adsorbed CF3COOH on β-Si3N4(0001) with surface densities of 6.0 nm⁻² NH2 and 6.0 nm⁻² NH, coverage 0.67 per nm², reacted: split into C2O2F3 (unbound) and H (on N), 1 O-H bond opened by RPBE-D3//r2SCAN+rVV10 (remark: not checked against measurements) -> E_ads for reactive adsorption from the gas phase (negative if exothermic) -1.13 eV
TiO2 in the rutile structure with Sr on 1 of the Ti sites and H on 2 of the interstitial sites in 8 formula units, lowest arrangement found, stress-free, space group Cm, the ideal rutile cell's axes a ≤ b by DFT-LDA (remark: the same calculation in PBEsol on the r2SCAN+rVV10 structure missed its lab check; the rutile cell is partly reconstructed; one mode may be slightly unstable) -> high-frequency dielectric constant along a 5.87, electronic dielectric constant ε_∞ along b 6.24, optical-frequency dielectric constant for E ∥ c 6.41
low-density a-InGaZnO4 model with ρ = 5.53 g·cm⁻³, 12 non-hydroxyl O atoms (those within 4 Å of the defect) at interstitial H (charge +1; as a hydroxyl; nearest metals Ga at 2.4 Å, Ga at 2.5 Å, In at 2.7 Å, Ga at 2.8 Å and In at 3.5 Å) by DFT (r2SCAN) (remark: not checked against measurements; a learned potential made the glass; without the cell's charged background, about 0.2 eV higher per unit of positive charge) -> mean O 1s ΔBE (initial state, same atoms, defective minus defect-free) 0.19 eV
formation of the Ru(CO)4⁺/PF3⁻ ion pair in electron collisions with free Ru(CO)4(PF3) molecules by B2GP-PLYP-D3(BJ)//ωB97X-D3(BJ) (remark: not checked against measurements) -> E_th (thermochemical, 0 K) 9.71 eV
NH2N adsorbed on the Rh(111) surface by rev-vdW-DF2 -> shortest N–Rh bond length between adsorbate and surface 1.98 angstrom, d(N–N) in the adsorbate 1.36 angstrom, intra-adsorbate N–H bond length 1.02 angstrom
ordered Hf0.5Zr0.5O2 [Pc], Cu-for-Hf substitution (CuHf), net spin 3 μB at charge +2 and 4 μB at charge +1, in a metastable form at charge +1 by DD-r2SCAN (remark: the same atoms are lower as another defect; one charge is never the lowest (negative U); such values missed their lab check) -> emission FWHM at 0 K for electron capture in charge state +2 0.53 eV
solid In(C5H6ClO2)3 (C5H6ClO2 has SMILES CC(=O)C(Cl)=C(C)[O-]), molecular crystal, space group C2/c, 2 formula units per primitive cell, hypothetical packing copied from the Fe analogue by r2SCAN+rVV10//rev-vdW-DF2 (remark: the same calculation in rev-vdW-DF2 missed its lab check on differences between like compounds) -> electronic energy change on sublimation (no vibrational terms) 164.3 kJ/mol, approximate solid-to-gas enthalpy change at 298 K (static energy change − 2RT) 159.4 kJ/mol
post-reactive complex for AlF3 + Al(CH3)2Cl → AlClF2 + Al(CH3)2F (ligand exchange, gas phase), singlet by PBE0-D3(BJ)//ωB97X-D3(BJ) (remark: not checked against measurements) -> relative enthalpy at 298 K (vs. separated reactants) -195.0 kJ/mol
Ru(0001) + (2×2)-O_hcp at θ = 1/4, reaction Ru(EtCp)2 → C14H17Ru* + H* (by C-H scission, with the H going to the surface's O; Ru(EtCp)2 = bis(ethylcyclopentadienyl)ruthenium), 1.01 nm² cell by rev-vdW-DF2//r2SCAN+rVV10 (remark: r2SCAN+rVV10 missed its lab check on barriers; a higher saddle may lie on the way; the saddle covers only part of the step) -> transition-state level, with the zero of energy at the separated reactants -0.57 eV
B-O5Ta2 [C2/c], Ce-for-Ta substitution (CeTa) by hybrid DFT (HSE06) -> minimum Ce–O interatomic distance in charge state +1 2.04 angstrom, off-center displacement of Ce (charge state +1) 0.41 angstrom, minimum Ce–O interatomic distance in charge state -1 2.04 angstrom, off-center displacement of Ce (charge state -1) 0.13 angstrom, minimum Ce–O interatomic distance in charge state -2 2.17 angstrom, off-center displacement of Ce (charge state -2) 0.20 angstrom
gas-phase electron-impact dissociative ionization Ir(O2CH)2 + e⁻ → O2CH⁺ (rearranged) + Ir(O2CH) + 2e⁻ by B2GP-PLYP-D3(BJ)//ωB97X-D3(BJ) (remark: not checked against measurements; a ground state's spin is unsure) -> E_th (thermochemical, 0 K) 12.55 eV
Mo(110) surface with a 1/2 ML (2×1) oxygen overlayer in threefold sites, N atom (bonded to 2 C and Zr; one of 2 alike) of intact adsorbed Zr(NMe2)4, coverage 0.89 per nm² by r2SCAN ΔSCF on r2SCAN+rVV10 geometries (remark: not checked against measurements; partly dissociated, with a bond stretched by over 18%; the hole is probably overscreened in this small cell) -> N 1s core-level shift with respect to N bound to 2 C and Zr in gaseous TDMAZ after adding the adsorbate-free surface's work function 0.23 eV, final-state (screening) part of the N 1s shift (relative to N bonded to 2 C and Zr in gaseous Zr(NMe2)4, after adding the adsorbate-free surface's work function) -1.44 eV